Compound  System  Method  Remark  NQCC C_Q for ¹⁷O [MHz]
amorphous oxide with a metal composition of In:Ga:Zn = 1:4:1  O atom (bonded to 3 Ga; 3.00 Å from the defect) at an O vacancy holding one H (charge +1; as H on metal; the missing O was bonded to 3 Ga; nearest metals Ga at 1.8 Å, Ga at 2.3 Å, Ga at 2.8 Å, Ga at 3.0 Å and Ga at 3.1 Å)  LAK on r2SCAN geometries  such values missed their lab check; a learned potential made the glass  5.33
a-In-Ga-O (cation ratio In:Ga = 3:1)  O atom (bonded to 3 In; 2.96 Å from the defect) at an O vacancy (charge 0; the missing O was bonded to 4 In; nearest metals In at 1.9 Å, In at 2.1 Å, In at 2.3 Å, In at 3.0 Å and Ga at 3.2 Å)  HSE06 on r2SCAN geometries  such values missed their lab check; a learned potential made the glass; it may ionize in a larger cell  5.19